Computed values

rev-vdW-DF2 run on reaction Rh(acac)(CO)2* + H* → Rh(CO)2* + Hacac* on Rh(111), Hacac: acetylacetone (enol), acac: acetylacetonate (remark: the saddle is only one stage's, and another may be higher; DFT didn't follow the whole path) finished: dTS(Rh-O), breaking bond = 3.22 Å, oxygen-hydrogen distance in the activated complex (bond being formed) = 0.98 Å, magnitude of the TS imaginary frequency with the slab atoms held fixed = 46 cm^-1, net Bader charge of the adsorbate at the transition state = -0.54 e, zero-point energy correction to the forward activation energy = 0.10 eV